DFT results

formula  case  method  remark  thermodynamic transition level ε(-1/-2) relative to the 4H-SiC valence band maximum [eV]
interstitial C near the interface of SiO2 on 4H-SiC(1-100)  0.6 Å into the amorphous SiO2 from interface 2, bonded to 1 O + 1 Si at charge +2, bonded to 3 Si at charge -2  r²SCAN  one site in one model; one charge is only metastable; includes a wider rearrangement of the stack; its rebonding leaves an atom further out short of a bond; the defect moves or rebonds away from this site; the same calculation in HSE06 missed its lab check  3.08